Simulation summary

r2SCAN gives v<sub>Ca</sub><sup>×</sup> (site 1 of 2) in Ca<sub>2</sub>KO<sub>6</sub>I (R3, #146) (40-atom cell) a mean outward relaxation of the nearest neighbours around the defect of 0.145 Å and a displacement d<sub>max</sub> of the most displaced host atom of 0.457 Å. r2SCAN predicts that a neutral Ti vacancy (site 4 of 4) in Ti2CuAl (P3m1) (32-atom cell) has a mean outward relaxation of the nearest neighbours around the defect of -0.095 Å and a displacement d<sub>max</sub> of the most displaced host atom of 0.623 Å. r2SCAN gives a neutral Ti vacancy (next to 6 N) in TiMoCN (P-3m1) (32-atom cell) a mean outward relaxation of the nearest neighbours around the defect of 0.065 Å and a displacement d<sub>max</sub> of the most displaced host atom of 0.111 Å. r2SCAN predicts that v<sub>Ag</sub><sup>×</sup> in L12 Cu<sub>3</sub>Ag (32-atom cell) has a mean outward relaxation of the nearest neighbours around the defect of -0.078 Å and a displacement d<sub>max</sub> of the most displaced host atom of 0.078 Å. r2SCAN predicts that a neutral Se vacancy in Y8PtSe3S4 (R-3m) (32-atom cell) has a mean outward relaxation of the nearest neighbours around the defect of -0.056 Å and a displacement d<sub>max</sub> of the most displaced host atom of 0.068 Å. r2SCAN gives a neutral Al-on-In antisite (site 4 of 4) in In4AlPSb4 (Cm) (30-atom cell) a mean outward relaxation of the nearest neighbours around the defect of -0.126 Å and a displacement d<sub>max</sub> of the most displaced host atom of 0.136 Å. r2SCAN gives Zn<sub>Al</sub><sup>×</sup> (5-fold site) in Al<sub>3</sub>Zn<sub>4</sub>MgCa<sub>2</sub> (P-4m2, #115) (30-atom cell) a mean outward relaxation of the nearest neighbours around the defect of -0.044 Å and a displacement d<sub>max</sub> of the most displaced host atom of 0.062 Å. r2SCAN gives v<sub>Na</sub><sup>×</sup> (3-fold site) in MgNa<sub>3</sub>HP<sub>2</sub>O<sub>8</sub> (P-1, #2) (45-atom cell) a mean outward relaxation of the nearest neighbours around the defect of 0.033 Å and a displacement d<sub>max</sub> of the most displaced host atom of 0.354 Å. r2SCAN gives a neutral Al vacancy in La6Al2O (Fm-3m) (36-atom cell) a mean outward relaxation of the nearest neighbours around the defect of 0.102 Å and a displacement d<sub>max</sub> of the most displaced host atom of 0.104 Å. r2SCAN+D3(BJ) gives v<sub>In</sub><sup>×</sup> (site 4 of 4) in In<sub>4</sub>Se<sub>3</sub>S (R3m, #160) (32-atom cell) a mean outward relaxation of the nearest neighbours around the defect of -0.339 Å and a displacement d<sub>max</sub> of the most displaced host atom of 1.603 Å. r2SCAN predicts that v<sub>N</sub><sup>×</sup> (next to 1 Al and 3 Ga) in Al<sub>3</sub>GaN<sub>3</sub>As (P3m1, #156) (32-atom cell) has a mean outward relaxation of the nearest neighbours around the defect of -0.136 Å and a displacement d<sub>max</sub> of the most displaced host atom of 0.235 Å. r2SCAN gives a neutral Sb vacancy (site 1 of 2) in In7As5Sb2 (Cm) (42-atom cell) a mean outward relaxation of the nearest neighbours around the defect of -0.402 Å and a displacement d<sub>max</sub> of the most displaced host atom of 0.646 Å. r2SCAN gives a neutral Rh vacancy in Fe7Rh (Im-3m) (32-atom cell) a mean outward relaxation of the nearest neighbours around the defect of -0.157 Å and a displacement d<sub>max</sub> of the most displaced host atom of 0.157 Å. r2SCAN gives a neutral Hf vacancy in HfZr2N (Cmc21) (32-atom cell) a mean outward relaxation of the nearest neighbours around the defect of 0.109 Å and a displacement d<sub>max</sub> of the most displaced host atom of 0.112 Å. r2SCAN predicts that As<sub>Pd</sub><sup>×</sup> (12-fold site) in Pd<sub>7</sub>MgAs<sub>2</sub>Te<sub>2</sub> (I4/mmm, #139) (24-atom cell) has a mean outward relaxation of the nearest neighbours around the defect of -0.006 Å and a displacement d<sub>max</sub> of the most displaced host atom of 0.051 Å. r2SCAN gives v<sub>Pd</sub><sup>×</sup> in RhPdCaGe<sub>2</sub> (I-4m2, #119) (25-atom cell) a mean outward relaxation of the nearest neighbours around the defect of -0.335 Å and a displacement d<sub>max</sub> of the most displaced host atom of 0.338 Å. r2SCAN gives v<sub>F</sub><sup>×</sup> (next to 1 Cr and 1 Ni) in CrNiNa<sub>2</sub>F<sub>7</sub> (Imma, #74) (44-atom cell) (remark: not the ground state) a mean outward relaxation of the nearest neighbours around the defect of -0.259 Å and a displacement d<sub>max</sub> of the most displaced host atom of 0.441 Å. r2SCAN+rVV10 predicts that a neutral S vacancy (next to 1 Pt and 2 Ti) in TiPtS2Se2 (Pm) (24-atom cell) (remark: doubtful: the cells may differ in a second way, such as a distortion that only some of them made, so their differences needn't come from the stated change) has a mean outward relaxation of the nearest neighbours around the defect of 0.387 Å. r2SCAN predicts that v<sub>Zr</sub><sup>×</sup> (site 1 of 2) in TiZrN<sub>2</sub> (P-3m1, #164) (48-atom cell) has a mean outward relaxation of the nearest neighbours around the defect of 0.069 Å and a displacement d<sub>max</sub> of the most displaced host atom of 0.106 Å. r2SCAN+D3(BJ) predicts that Br<sub>Cl</sub><sup>×</sup> (2-fold site) in NbCl<sub>3</sub>Br (C2/m, #12) (30-atom cell) has a mean outward relaxation of the nearest neighbours around the defect of 0.017 Å and a displacement d<sub>max</sub> of the most displaced host atom of 0.041 Å. r2SCAN gives v<sub>Ni</sub><sup>×</sup> (next to 1 Pt and 7 Si) in Ni<sub>3</sub>PtSi<sub>5</sub> (P3m1, #156) (36-atom cell) a mean outward relaxation of the nearest neighbours around the defect of -0.070 Å and a displacement d<sub>max</sub> of the most displaced host atom of 0.302 Å. r2SCAN predicts that a neutral Ti vacancy (site 2 of 4) in Ti9VSi6 (P312) (32-atom cell) has a mean outward relaxation of the nearest neighbours around the defect of -0.055 Å and a displacement d<sub>max</sub> of the most displaced host atom of 0.136 Å. PBEsol gives Va<sub>V</sub><sup>×</sup> in CrMo<sub>2</sub>VO<sub>6</sub> (R3, #146) (40-atom cell) a mean outward relaxation of the nearest neighbours around the defect of 0.070 Å and a displacement d<sub>max</sub> of the most displaced host atom of 0.179 Å. r2SCAN predicts that v<sub>Li</sub><sup>×</sup> in HfLi<sub>2</sub>K<sub>2</sub>Se<sub>4</sub> (C2/m, #12) (27-atom cell) (remark: doubtful: the result may have an error that comes from the set-up or the analysis) has a mean outward relaxation of the nearest neighbours around the defect of -0.025 Å.